Computed values

Formula & Symmetry & Method & Enthalpy of formation [eV/atom] \\
\hline
In$_{4}$Se$_{3}$ & #166 & r²SCAN+rVV10 & -0.49 \\
CdZn$_{2}$Se$_{3}$ & #9 & r²SCAN+rVV10 & -0.79 \\
MgIn$_{2}$Te$_{3}$ & #160 & r²SCAN+rVV10 & -0.53 \\
Pb$_{4}$Ho$_{3}$ScO$_{14}$ & #166 & r2SCAN & -2.26 \\
As$_{2}$Te$_{2}$Se & #166 & rev-vdW-DF2 & -0.06 \\
YZrTaN2 & P4/nmm & r2SCAN & -1.54 \\
Cs$_{2}$Li$_{2}$CuGaSe$_{4}$ & #21 & r2SCAN & -1.17 \\
Ba$_{4}$Mn$_{4}$MoO$_{3}$(PO$_{4}$)(P$_{2}$O$_{7}$)$_{3}$ & #1 & r²SCAN+U & -2.72 \\
Hf4TlC2Bi3 & P-3m1 & r2SCAN & -0.57 \\
RbCa$_{2}$AsI$_{2}$ & #164 & r²SCAN+rVV10 & -1.64 \\
LiYMgB$_{2}$N$_{4}$ & #10 & r2SCAN & -1.29 \\
LuW2Mo & P4/nmm & r2SCAN & 0.09 \\
Zr$_{36}$Au$_{17}$C$_{17}$PS & #8 & r2SCAN & -0.80 \\
Tl(OH)$_{2}$F & #5 & r²SCAN+rVV10 & -1.16 \\
C1b MnNiSb & - & r2SCAN & -0.38 \\
Nb$_{3}$Pb$_{2}$N & #139 & r2SCAN & -0.32 \\
Be$_{31}$InTe$_{32}$ & #215 & r2SCAN & -0.43 \\
Mg$_{3}$HfTa$_{6}$O$_{20}$ & #13 & HSE06 & -3.04 \\
LiSc$_{2}$Zr$_{3}$Ni$_{4}$CuPb$_{2}$Sn$_{3}$ & #119 & r²SCAN+rVV10 & -0.63 \\
MgNiInRhO$_{6}$ & #146 & r2SCAN & -1.51 \\
Rb$_{4}$La$_{4}$Ta$_{7}$TcO$_{28}$ & #8 & r²SCANh & -3.10 \\
TaPd$_{3}$Te & #38 & PBEsol & -0.42 \\
TaNi$_{4}$Pb & #216 & r2SCAN & 0.04 \\
K$_{2}$CdH$_{4}$ & #62 & r2SCAN & -0.23 \\
LiB$_{4}$ & #121 & r2SCAN & 0.19 \\
CdIn2Te4 & P-42m & r²SCAN+rVV10 & -0.47 \\
ScHf3Al8 & R3m & r2SCAN & -0.51 \\
FeAsO$_{3}$(SO$_{4}$) & #147 & r²SCAN+U+rVV10 & -1.46 \\
Li$_{7}$Ta$_{11}$N$_{16}$ & #13 & r2SCAN & -1.27 \\
Th3MnSi5 & P6/mmm & r2SCAN & -0.67 \\
K$_{2}$GaAlTeSe$_{3}$ & #65 & HSE06 & -1.08 \\
Ag & #8 & r²SCAN+rVV10 & 0.06 \\